Simulation summary

Co$_6$MgGe$_6$ (P6/mmm), ε$_{biax}$ = +1.5% in the (0001) plane
functional: PET-OMAD-S (machine-learned potential)
energy difference ΔE with respect to the unstrained lattice: 5.805 meV/atom
average in-plane stress (tensile positive): 4.756 GPa

ScBN$_2$ (C2/m), ε$_{biax}$ = -1.2% in the (001) plane
functional: SevenNet-l3i5 (machine-learned potential)
energy difference ΔE with respect to the unstrained lattice: 4.022 meV/atom
average in-plane stress (tensile positive): -5.603 GPa

Cs2AlGaS4 (C2), +1.2% biaxial strain in the (001) plane
functional: MS2
energy difference ΔE with respect to the unstrained lattice: 0.211 meV/atom
average in-plane stress (tensile positive): 0.321 GPa

ordered Sn$_{0.5}$Ge$_{0.5}$O$_2$ (P2$_1$/c), ε$_{biax}$ = -1.5% in the (100) plane
functional: PBE
energy difference ΔE with respect to the unstrained lattice: 5.276 meV/atom
average in-plane stress (tensile positive): -4.841 GPa